DFT results

[PBE] vacancy-ordered double perovskite Cs2SnBr6 [Fm-3m]: electron band mass = 0.40 m_e
[HSE06] SnO2 [P4_2/mnm], using the TiO2 cell parameters: calculated minimum direct band gap = 4.919 eV; vs measured: unstrained SnO2 (P42/mnm): band gap 3.6 eV (bulk)
[PBEsol] Zr3Ag3Hg2 [Pmm2], pressure: 2 GPa: V/N = 19.1 Å^3/atom
[PET-OMat-S (machine-learned potential)] Ca3Fe2O6 [I4/mmm]: G_VRH = 52.41 GPa, isotropic Young's modulus in the Voigt–Reuss–Hill (VRH) scheme = 136.9 GPa, elastic stiffness coefficient c11 = 178.6 GPa, elastic stiffness coefficient c12 = 128.4 GPa, elastic stiffness coefficient c13 = 63.17 GPa, elastic stiffness coefficient c33 = 199.2 GPa